hybrid DFT (HSE06) run on C11b Cr2Al (space group I4/mmm), +0.5% uniaxial strain along [001] finished: average volume per atom = 12 Å3/atom
DFT (r2SCAN) run on trigonal Rh₂Al₂Si (space group #164) finished: electronic DOS in a window of about ±0.2 eV centered on the Fermi energy = 0.366 states/eV per atom, VRH shear modulus G = 78.48 GPa, VRH-averaged elastic modulus E = 205.8 GPa, elastic stiffness coefficient c11 = 279.1 GPa, elastic stiffness coefficient c12 = 153.1 GPa, elastic stiffness coefficient c13 = 117.6 GPa